Computed values

| crystal | space group | method | remark | bulk modulus K [GPa] |
|---|---|---|---|---|
| Ga7P2As3Sb2 | R3m | PBEsol | - | 65 |
| monoclinic Ga2Ge2O7 | C2/m | PBEsol | - | 156 |
| tetragonal CaIr2ScTa | I-4m2 | PET-MAD-S 1.6 (machine-learned potential) | - | 117 |
| cubic O6Ra2SbSc | Fm-3m | PET-MAD-S 1.6 (machine-learned potential) | - | 127 |
| YCu4P2 | P42/mnm | PBEsol | - | 141 |
| tetragonal ordered Rb0.8K0.2I | I4/mmm | MACE-MPA-0 (machine-learned potential) | - | 9 |
| Ni5Ag3 | Fmmm | MACE-MPA-0 (machine-learned potential) | - | 131 |
| triclinic Ba4Cu4SSe4Te | P-1 | PET-OMat-S+D3(BJ) (machine-learned potential) | - | 49 |
| hexagonal Ca2Cu3Ga | P6_3/mmc | PET-MAD-S 1.6 (machine-learned potential) | - | 62 |
| Ti4CuNiAl6 | P-3m1 | EAM (force field) | doubtful: it relaxed to a cell whose proportions differ from the given one's by over 8% | 81 |
| Mg3Zn2SSe4 | C2 | PET-MAD-S 1.6 (machine-learned potential) | - | 55 |
| BaPo | Fm-3m | HSE06 | - | 27 |